Ir(111), with a quarter layer of O in fcc hollows (2×2), surface Ir atom (bonded to H, O and 9 Ir; 1.2 Å below the adsorbate-free surface's top heavy atom; one of 2 alike) beside reacted SiH3(NMe2) (split into C2H7NSi (on Ir and O), H (on Ir) and OH (with O from the slab, with no bond to the surface)), coverage 0.98 per nm² / RPBE ΔSCF on r²SCAN+rVV10 geometries (remark: its lab check passed, but had no case like this; other products may be lower) / core-level Ir 4f7/2 binding energy (from the Fermi level, calibrated to one measured line): 60.68 eV / core-level Ir 4f7/2 binding-energy shift (relative to the substrate's own line): -0.13 eV